With DFT (PBEsol), we obtain for tetragonal CdAg (space group #123) a density of states within about 0.4 eV of the Fermi energy of 0.256 states/eV per atom.

With DFT (PBEsol), we obtain for a neutral Cu-on-Ru antisite in RuCuAl4 (space group I422) (24-atom cell) a density of states within about 0.4 eV of the Fermi energy of 0.463 states/eV per atom.

With DFT (PBE), we obtain for orthorhombic CaGa (space group #63) a density of states within about 0.4 eV of the Fermi energy of 0.504 states/eV per atom.

With revPBE, we obtain for substitutional antimony on the tantalum site (Sb<sub>Ta</sub>) in a sheet of TaSe<sub>2</sub> (doped with 25% antimony) (remark: doubtful) a density of states within about 0.4 eV of the Fermi energy of 0.433 states/eV per atom.

Calculations on Ga substituting for Si (site 3 of 3) in GeSi3C6 (space group Cm) (8.33% Ga) with GFN1-xTB (tight binding) yield a density of states within about 0.4 eV of the Fermi energy of 0.193 states/eV per atom.

With DFT (PBEsol), we obtain for tetragonal NiCuAl<sub>2</sub> (space group #123) (remark: doubtful: the average over energy may be far from the value at the Fermi level itself, and can even change the other way) a density of states within about 0.4 eV of the Fermi energy of 0.238 states/eV per atom.

Calculations on orthorhombic TiNbN<sub>2</sub> (space group #25) with DFT (PBEsol) yield a density of states within about 0.4 eV of the Fermi energy of 0.559 states/eV per atom.

Calculations on the neutral beryllium vacancy (V<sub>Be</sub>) (site 1 of 3) in monoclinic Be<sub>3</sub>Cu (space group #12) (24-atom supercell) with DFT-LDA yield a density of states within about 0.4 eV of the Fermi energy of 0.180 states/eV per atom.